Calculated properties

Calculations on hexagonal Sc2Al(10-10) surface (P63/mmc, No. 194) (terminated by a half layer of Sc over ScAl) with DFT-r2SCAN yield a tensile surface stress averaged over directions of 0.7 N/m.
With DFT-r2SCAN, we obtain for trigonal LaMgPd2Ge2(0001) surface (P-3m1, No. 164) (terminated by a half layer of La over Ge) a tensile surface stress averaged over directions of 0.1 N/m.
With DFT-r2SCAN, we obtain for rhombohedral Rb5InPb8(01-12) surface (R-3m, No. 166) (terminated by RbPb over Rb) a tensile surface stress averaged over directions of 0.1 N/m.
Calculations on monoclinic CdZn2O3(010) surface (Cc, No. 9) (terminated by CdZnO over O) with DFT-r2SCAN yield a tensile surface stress averaged over directions of -0.6 N/m.
Calculations on the (001) surface of Sb4(P2Se6)3 (P21/c) (ending in Se over Se) with r²SCAN+rVV10 yield a tensile surface stress averaged over directions of -0.1 N/m.
Calculations on tetragonal Nb4MoSb4(110) surface (I4/m, No. 87) (terminated by Sb over Nb) with DFT-r2SCAN yield a tensile surface stress averaged over directions of -0.2 N/m.
Calculations on tetragonal BaNiS2(001) surface (P4/nmm, No. 129) (terminated by S over Ba) with DFT-r2SCAN yield a tensile surface stress averaged over directions of 0.9 N/m.
With DFT-r2SCAN, we obtain for 2H-copper scandium oxide(21-30) surface (P63/mmc, No. 194) (terminated by CuO2 over 2 Sc) a tensile surface stress averaged over directions of 0.1 N/m.
Calculations on cubic Ba2TiNbO6(111) surface (Fm-3m, No. 225) (terminated by a half layer of Ti over BaO3) with DFT-r2SCAN yield a tensile surface stress averaged over directions of -1.6 N/m.
With DFT-r2SCAN, we obtain for orthorhombic thulium barium copper oxide(011) surface (terminated by a half layer of O over O and Cu) a tensile surface stress averaged over directions of 1.9 N/m.
With DFT-r2SCAN, we obtain for B2 strontium monosulfide(111) surface (terminated by a half layer of S over Sr) a tensile surface stress averaged over directions of 0.5 N/m.
Calculations on hexagonal ScCo3Si2(0001) surface (P6/mmm, No. 191) (terminated by a half layer of ScSi2 over 3 Co) with DFT-r2SCAN yield a tensile surface stress averaged over directions of 1.4 N/m.
Calculations on orthorhombic Rh3Te2(110) surface (Cmcm, No. 63) (terminated by a half layer of Te over Te) with DFT-r2SCAN yield a tensile surface stress averaged over directions of 1.3 N/m.
With DFT-r2SCAN, we obtain for tetragonal Mg2ZnIn(100) surface (P4/mmm, No. 123) (terminated by a half layer of Mg over ZnIn) a tensile surface stress averaged over directions of 1.0 N/m.
Calculations on the (010) surface of Cs3NaPt2(CN)8·3H2O (C2/c) (ending in Cs (out of CsH2) over Pt2C8N6, 2 N, 2 H (out of CsH2) and 4 H) with r²SCAN+rVV10 yield a tensile surface stress averaged over directions of 0.0 N/m.
Calculations on orthorhombic CePdGa3(110) surface (Cmcm, No. 63) (terminated by Ga over 2 Ga) with DFT-r2SCAN yield a tensile surface stress averaged over directions of 1.4 N/m.
Calculations on the (110) surface of FeBe5 (F-43m) (ending in half a plane of Be over FeBe3) with DFT-r2SCAN yield a tensile surface stress averaged over directions of 1.5 N/m.
With DFT-r2SCAN, we obtain for monoclinic Ti6N5(10-1) surface (C2/m, No. 12) (terminated by Ti over Ti4N5) a tensile surface stress averaged over directions of 4.2 N/m.
With r²SCAN+rVV10, we obtain for orthorhombic BaIn2Te2S2(010) surface (Cccm, No. 66) (terminated by a half layer of Ba over S) a tensile surface stress averaged over directions of -0.2 N/m.
Calculations on the (10-11) surface of ScIr3Si7 (R-3c) (ending in half a plane of IrSi over Si, Si, IrSi and Sc) with DFT-r2SCAN yield a tensile surface stress averaged over directions of 1.4 N/m.
With DFT-r2SCAN, we obtain for tetragonal Np(P2S6)2(100) surface (I41/a, No. 88) (terminated by PS over S) a tensile surface stress averaged over directions of 0.1 N/m.
Calculations on L10 TiGa(101) surface (P4/mmm, No. 123) (terminated by TiGa over TiGa) with DFT-r2SCAN yield a tensile surface stress averaged over directions of 1.9 N/m.
Calculations on hexagonal Rb6HgSe4(10-10) surface (P63mc, No. 186) (terminated by Rb over 2 Rb) with r²SCAN+rVV10 yield a tensile surface stress averaged over directions of 0.0 N/m.
Calculations on orthorhombic tritantalum pentanitride(001) surface (terminated by a half layer of TaN over N) with DFT-r2SCAN yield a tensile surface stress averaged over directions of 0.7 N/m.
Calculations on C14 Laves phase Mg2Cu3Si(10-11) surface (terminated by a half layer of Si over MgCu) with DFT-r2SCAN yield a tensile surface stress averaged over directions of 0.9 N/m.
With DFT-r2SCAN, we obtain for the (100) surface of CdO (Fm-3m) (ending in CdO over CdO) a tensile surface stress averaged over directions of 3.1 N/m.
With DFT-r2SCAN, we obtain for the (010) surface of PrPt (Cmcm) (ending in Pr over Pt) a tensile surface stress averaged over directions of 1.7 N/m.
With DFT-r2SCAN, we obtain for orthorhombic Ga4Al5(010) surface (Cmmm, No. 65) (terminated by Ga2Al over 3 Al) a tensile surface stress averaged over directions of 1.8 N/m.
With r²SCAN+rVV10, we obtain for tetragonal ordered In0.5Al0.5Bi(101) surface (I-42d, No. 122) (terminated by a half layer of Bi over In) a tensile surface stress averaged over directions of 1.0 N/m.
With DFT-r2SCAN, we obtain for hexagonal TbIrIn(10-10) surface (P-62m, No. 189) (terminated by Tb over Ir) a tensile surface stress averaged over directions of 0.5 N/m.
With DFT-r2SCAN, we obtain for monoclinic SrTiVO5(100) surface (C2/c, No. 15) (terminated by O over O and SrTiVO) a tensile surface stress averaged over directions of 1.9 N/m.
With DFT-r2SCAN, we obtain for the (100) surface of LaAsS (Pnma) (ending in S over La) a tensile surface stress averaged over directions of 2.2 N/m.